Calculated properties

compound	case	theory	remark	result
clean TiN(100) surface	reaction [C4H9S]* + WF6 → F* + [C4H9S]WF5 at a full inhibitor layer of butanethiol (bound by BuSH → C4H9S* + ½ H2; 5.6 per nm²), less one molecule per cell,, 1.78 nm² periodic slab model	r²SCAN+rVV10	not checked against measurements; other bonds change too; the reference layer relaxed to a lower form	energy of the separated products relative to the separated reactants 0.45 eV
a-Al₂O₃ slab with 7.2 surface OH per nm²	full inhibitor layer of N,N-dimethylaniline (bound by PhNMe2 → PhNMe2*), supercell area 1.11 nm², surface density 0.9 molecules per nm²	transition-state theory on ωB97M-V//r²SCAN+rVV10	r2SCAN+rVV10 missed its lab check on layers' densities and losses; another form might fill its gaps; one patch of a glass that a learned potential made; the slab has a lower form; this layer may not form	base-10 logarithm of the rate constant for desorption of the intact molecule in s⁻¹ at 150 °C 2.2; base-10 logarithm of the rate constant for desorption of the intact molecule in s⁻¹ at 250 °C 5.5; base-10 logarithm of the rate constant for desorption of the intact molecule in s⁻¹ at 350 °C 7.7; base-10 logarithm of the rate constant for desorption of the intact molecule in s⁻¹ at 450 °C 9.3